{"formula": "C54 TiSi2", "sg": "Fddd", "case": "interstitial N, in the lowest form on its migration path", "xc": "r²SCAN", "remark": "a rival form or path lies close; not checked against measurements", "Ω_rel [Å3]": 8.5}
{"formula": "α-Al₂O₃", "case": "Sn_Al defect, lowest-energy configuration for each charge state", "xc": "DD-r2SCAN", "remark": "not checked against measurements", "relaxation volume of the defect with charge -1, electron chemical potential at the VBM [Å3]": 16.5, "relaxation volume at charge -1, Fermi level at the bottom of the conduction band [Å3]": 8.4, "dΔE_f/dε for (001) in-plane biaxial strain (positive in tension), q = -1, ε_F = 0 at the VBM [meV/%]": -678, "formation energy strain slope, uniaxial tension ∥ [100], q = -1, E_F − E_VBM = 0 [meV/%]": -239}